Simulation summary

With PBE0-D3(BJ)//ωB97X-D3(BJ), we obtain for gaseous Mg(NCO)2 (name: bis(isocyanato)magnesium) (remark: not checked against measurements; this method's vertical and adiabatic electronic energies are in an impossible order, so at least one is poor) an IE_v of 10.16 eV and an AIE of 10.22 eV.
Calculations on gaseous W(CO)4(NCMe) (name: (acetonitrile)tetracarbonyltungsten) with PBE0-D3(BJ)//ωB97X-D3(BJ) (remark: not checked against measurements) yield an IE_v of 7.94 eV, an AIE of 7.22 eV, an EA (vertical) of 0.95 eV and a first VDE of the corresponding monoanion of 2.19 eV.